First-principles data

Si2N2O, primary N recoil, sinoite phase, lattice parameters c < b < a, knock-on atom bound to 3 Si, supercell of 200 atoms at 0 K, launched with 20.6 eV in the [-0.82 0.89 1] direction, 38° from head-on toward a bonded neighbour, O atom 2.5 Å ahead and 1.0 Å off the launch line, single run | r2SCAN molecular dynamics | ΔE_pot at 294.42 fs (relative to the pristine crystal): 13.53 eV
SiO2, primary Si recoil, α-quartz structure, PKA coordinated by 4 O, 180-atom supercell, T = 0 K, recoil direction ~3° from [11-20] and 56° from the direction to a bonded neighbor, impact parameter 0.3 Å to the Si atom 4.9 Å ahead, single trajectory at a PKA energy of 35.7 eV | r2SCAN molecular dynamics | ΔE_pot at 37.46 fs (relative to the pristine crystal): 26.46 eV | ΔE_pot at 54.99 fs (relative to the pristine crystal): 28.47 eV | ΔE_pot at 83.77 fs (relative to the pristine crystal): 27.63 eV | ΔE_pot at 124.93 fs (relative to the pristine crystal): 25.76 eV | ΔE_pot at 185.52 fs (relative to the pristine crystal): 23.28 eV | ΔE_pot at 277.55 fs (relative to the pristine crystal): 16.72 eV